DFT results

At the r²SCAN level, La₄Bi₃ (I4̄3d, no. 220) shows a maximum magnetic moment on an individual atom of 0.30 Bohr magnetons, a Js of 0.13 T, an unsigned degree of spin polarisation at EF of 8 % and an energy change from FM to the most stable non-FM ordering of 15 meV per magnetic atom.